Calculated properties

r2SCAN+rVV10 predicts that a free-standing (100) film of 6 cation layers cut from antipolar orthorhombic (Pbca) ZrO2 (indexed on a 10.1 × 5.3 × 5.1 Å cell, with 2 × (O replaced by NH) on each face per 27 Å² cell) (remark: not checked against measurements) has a ⟨d_bond⟩ in cation layer 1 from the surface (both faces averaged) of 2.111 Å, a ⟨d_bond⟩ in cation layer 2 from the surface (both faces averaged) of 2.157 Å and a ⟨d_bond⟩ in cation layer 3 from the surface (both faces averaged) of 2.152 Å.

r2SCAN+rVV10 gives a polar o-phase (Pca21) HfO2 (011) film with 8 layers of metal ions and vacuum on both sides (P along c, 1 F⁻ adsorbed on the P+ surface and 1 F substituting for O on the P− surface per 37 Å²) (remark: not checked against measurements) an average bond length in cation layer 1 from the positive polar surface of 2.066 Å, an average bond length in cation layer 2 from the positive polar surface of 2.126 Å, an average bond length in cation layer 3 from the positive polar surface of 2.134 Å, an average bond length in cation layer 4 from the positive polar surface of 2.131 Å, an average bond length in cation layer 5 from the positive polar surface of 2.130 Å and an average bond length in cation layer 6 from the positive polar surface of 2.129 Å.